Simulation summary

Task: estimate the r²SCAN+rVV10 result for RbGeP (R3m, no. 160).
Answer: volume per atom 26.5 Å3/atom

Q: What does PBEsol give for Ba2ReH7 (Cm, no. 8) ((001)-plane biaxial strain: -0.8%)?
A: The lowest zone-centre optic mode frequency (negative when imaginary) is 68.08 1/cm, the ⟨ε_∞⟩ is 4.712 and the static refractive index n(0) averaged over directions is 2.171.

Q: What does vdW-DF-cx give for HgPb2I3Cl (Cm, no. 8) (remark: doubtful: it includes the strain energy of another functional's geometry)?
A: The mixing energy relative to HgPb2Cl4 and HgPb2I4 in the C2/m structure is 8.893 meV/atom.

Task: estimate the GFN1-xTB (tight binding) result for rhombohedral molybdenum(IV) sulfide ([11-20] axis strained uniaxially by +3%) (remark: doubtful: it relaxed to a cell whose proportions differ from the given one's by over 8%).
Answer: elastic strain energy 6.253 meV/atom and tension-positive uniaxial stress 3.647 GPa